DFT results

Task: estimate the MACE-MPA-0 (machine-learned potential) result for Pt2PdNiSi4 [Pm].
Answer: formation energy -0.61 eV/atom